DFT results

1. gaseous Si(iPr)2, name: diisopropylsilicon: ωB97M-V//ωB97X-D3(BJ) (remark: not checked against measurements) AIE 7.33 eV